Calculated properties

WS2 (tungsten disulphide), 2D form, double layer, interlayer rotation 180°, S–S eclipsed across the interface by HSE06@PBE -> ionization energy 5.72 eV
SnSe2, sheet, two layers, parallel, Se over a deeper Se by rev-vdW-DF2 -> ionization energy 6.11 eV
InGaTe2, 2D form by HSEsol (remark: doubtful) -> ionization energy 5.90 eV
MnBi2Te4, 2D form by HSE03 -> ionization energy 5.15 eV
HfSTe, 2D form by PBE+D3(BJ) -> ionization energy 5.24 eV
MoSeTe, sheet, two layers, parallel, Se over Te by PBE+D3(BJ) (remark: doubtful) -> ionization energy 4.18 eV
ScSbTe3, 2D form, bilayer, 180° twist, Te above subsurface Te by r²SCAN+D3(BJ) (remark: doubtful) -> ionization energy 3.49 eV
ZrSSe, sheet, two layers, parallel, Se over Zr by HSE06 (remark: doubtful) -> ionization energy 6.09 eV